DFT results

1. Ca5(BO3)3F in Cm, on the r2SCAN structure: HSE06 calculated direct band gap 6.04 eV
2. zinc-blende InP in F-43m, on the r2SCAN+rVV10 structure: evGW0 calculated direct band gap 1.51 eV [experimental value: band gap 1.35 eV (sphalerite, at Γ)]